Y6CrSi2S14 (P1) was studied in DFT (r2SCAN), where its phonon contribution to the Helmholtz free energy (T = 50 K) equals 42 meV/atom, its phonon contribution to the Helmholtz free energy (T = 100 K) equals 40 meV/atom, its phonon contribution to the Helmholtz free energy (T = 200 K) equals 25 meV/atom, its phonon contribution to the Helmholtz free energy (T = 298 K) equals 1 meV/atom, its phonon contribution to the Helmholtz free energy (T = 600 K) equals -113 meV/atom and its phonon contribution to the Helmholtz free energy (T = 1000 K) equals -323 meV/atom.
Within DFT (r2SCAN), Ba3CaIrO6 (R-3c) is found to have a phonon contribution to the Helmholtz free energy (T = 50 K) of 49 meV/atom, a phonon contribution to the Helmholtz free energy (T = 100 K) of 46 meV/atom, a phonon contribution to the Helmholtz free energy (T = 200 K) of 33 meV/atom, a phonon contribution to the Helmholtz free energy (T = 298 K) of 10 meV/atom, a phonon contribution to the Helmholtz free energy (T = 600 K) of -98 meV/atom and a phonon contribution to the Helmholtz free energy (T = 1000 K) of -298 meV/atom.
Within DFT (r2SCAN), Tb3Si2S8I (C2/c) is found to have a phonon contribution to the Helmholtz free energy (T = 50 K) of 42 meV/atom, a phonon contribution to the Helmholtz free energy (T = 100 K) of 38 meV/atom, a phonon contribution to the Helmholtz free energy (T = 200 K) of 20 meV/atom, a phonon contribution to the Helmholtz free energy (T = 298 K) of -7 meV/atom, a phonon contribution to the Helmholtz free energy (T = 600 K) of -131 meV/atom and a phonon contribution to the Helmholtz free energy (T = 1000 K) of -353 meV/atom.
Within r²SCAN+rVV10, Rb2AgSb (Cmcm) is found to have a phonon contribution to the Helmholtz free energy (T = 50 K) of 12 meV/atom, a phonon contribution to the Helmholtz free energy (T = 100 K) of 1 meV/atom, a phonon contribution to the Helmholtz free energy (T = 200 K) of -37 meV/atom, a phonon contribution to the Helmholtz free energy (T = 298 K) of -86 meV/atom, a phonon contribution to the Helmholtz free energy (T = 600 K) of -282 meV/atom and a phonon contribution to the Helmholtz free energy (T = 1000 K) of -603 meV/atom.